Simulation summary

At the DFT (r2SCAN) level, a (001)-oriented surface of AgCu2PS4 (space group I-42m) shows a valence band maximum below the vacuum level of 5.2 eV.
According to DFT (r2SCAN), a (10-11)-oriented surface of YbMg2Bi2 (space group P-3m1) has a valence band maximum below the vacuum level of 3.0 eV.
At the DFT (r2SCAN) level, a (010)-oriented surface of CuScSnS3 (space group Cmc2_1) shows a valence band maximum below the vacuum level of 4.6 eV.
According to DFT (r2SCAN), a (001)-oriented surface of KV3O7 (space group C2/m) has a valence band maximum below the vacuum level of 4.1 eV.
Experiment gives SnS (Pnma) an ionisation energy of 4.71 eV (single crystal, 300 K, XPS). According to r²SCAN+rVV10, a (010)-oriented surface of TlI-type tin(II) sulfide has a valence band maximum below the vacuum level of 4.3 eV.
According to DFT (r2SCAN), a (10-1)-oriented surface of Ba2Cu2ThS5 (space group C2/m) has a valence band maximum below the vacuum level of 4.9 eV.
At the DFT (r2SCAN) level, a (10-11)-oriented surface of CaCd2As2 (space group P-3m1) shows a valence band maximum below the vacuum level of 4.1 eV.
At the r²SCAN+rVV10 level, a (010)-oriented surface of HgCd2S3 (space group Cc) shows a valence band maximum below the vacuum level of 6.2 eV.
At the r²SCAN+rVV10 level, a (0001)-oriented surface of CdMn2Cl6 (space group P-31m) shows a valence band maximum below the vacuum level of 6.9 eV.
At the DFT (r2SCAN) level, a (110)-oriented surface of Ag2HgGeSeS3 (space group Pmn2_1) shows a valence band maximum below the vacuum level of 5.5 eV.
At the DFT (r2SCAN) level, a (11-1)-oriented surface of Ca2AlNbO6 (space group P2_1/c) shows a valence band maximum below the vacuum level of 5.4 eV.
According to r²SCAN+rVV10, a (0001)-oriented surface of β-Zr2N2S has a valence band maximum below the vacuum level of 6.8 eV.